compound	symmetry	system	theory	total spin magnetic moment of the cell [μB]	largest atomic spin magnetic moment [μB]
rhombohedral K₅CuSb₂	R3̄m	Pb atom occupying a Cu lattice site (PbCu), under +1.2% of biaxial strain in the (0001) plane (on the ordered crystal's own axes), 25% Pb	HSE03	1	0.191